First-principles data

Calculations on HfMoN2 (P-6m2) with DFT-PBE yield a DOS within ~0.2 eV of EF of 0.276 states/eV per atom and a mean carrier speed at the Fermi energy of 2.461 10⁵ m/s.